Computed values

formula  space group  theory  remark  result
Ca2Zn2SiAl  P-6m2  DFT-PBEsol  -  volume 20.7 Å³/atom
Ge₂Te₂SSe  Cm  optB88-vdW  doubtful: it includes the strain energy of another functional's geometry  formation energy -0.10 eV/atom